AuAg(001) (space group Imma, no. 74), thickness t = 12.1 Å by PBEsol → γ_surf 1.2 J/m²
Nb4VSn2 (space group R-3m, no. 166) by PBEsol → S-wave velocity of the polycrystalline material 2.771 km/s, Debye temperature Θ_D from the average sound velocity 352.7 K